Simulation summary

Crystal & System & Method & Remark & Initial-state Ti 2p binding-energy shift caused by the defect (one atom 1.9 Å from the defect's centre, the 3rd highest in value of 3 sorts there) [eV] & Initial-state Ti 2p binding-energy shift caused by the defect (one atom 1.9 Å from the defect's centre, the 2nd highest in value of 3 sorts there) [eV] & Initial-state Ti 2p binding-energy shift caused by the defect (one atom 1.9 Å from the defect's centre, the highest in value of 3 sorts there) [eV] & Initial-state Ti 2p binding-energy shift caused by the defect (one atom 2.0 Å from the defect's centre) [eV] & Initial-state N 1s binding-energy shift caused by the defect (one atom 2.2 Å from the defect's centre, the lower in value of 2 sorts there) [eV] & Initial-state N 1s binding-energy shift caused by the defect (mean over 2 atoms 2.2 Å from the defect's centre, the higher in value of 2 sorts there) [eV] \\
\hline
orthorhombic Hf0.5Zr0.5O2 between TiN(111) electrodes with 5.6 more O per nm² & interstitial O (2.6 Å into the electrode from the electrode's outer plane that the polarization points towards; nearest its centre are O at 0.0 Å, Ti at 1.9 Å and Ti at 1.9 Å) in a stack & PBEsol on r²SCAN geometries & atoms' shifts narrowly missed their lab check; one small model of the interface; the oxide has a head-to-head domain wall & -0.03 & 0.03 & 0.21 & 0.42 & -1.03 & -0.34 \\